MgGa4P4S (R3m); HSE06 (remark: doubtful); effective mass of electrons: 0.35 mₑ
KBrCl2 (R-3m), [1-100]–[0001] shear strain: +3%; PBEsol0; theoretical Eg: 4.58 eV